According to r2SCAN+rVV10, cubic RbF (100) grown on tetragonal ThOS (001) has a work of interfacial separation of 0.276 J m-2, a shortest interfacial contact distance of 3.20 angstrom and a dipole potential step across the interface of -1.14 eV. According to r2SCAN, hexagonal W$_{6}$RuC$_{7}$ (#187) has a bulk modulus B of 397 GPa. At the r2SCAN+rVV10 level, B2 VTc (100) grown on cubic RbHgF$_{3}$ (100) (remark: this method failed a lab check: work of separation) shows a work of interfacial separation of 4.33 J m-2. At the r2SCAN+rVV10 level, cubic NaF (100) grown on monoclinic GdNbO$_{4}$ (110) shows a work of interfacial separation of 0.751 J m-2, a shortest interfacial contact distance of 2.27 angstrom and a dipole potential step across the interface of -0.747 eV.